At the DFT (r2SCAN) level, CaZn4Ga2Ge2 (space group P4/mmm) shows a calculated density of 6.08 g/cm3, a formation energy ΔEcp relative to the most competing phases of 137 meV per atom, a cohesive energy of 2.50 eV per atom and a D(EF) of 0.30 per eV per atom.